Computed values

At the r²SCAN+SOC level, V6CN5 (P-3m1) shows a volume of 8.7 Å³ per atom.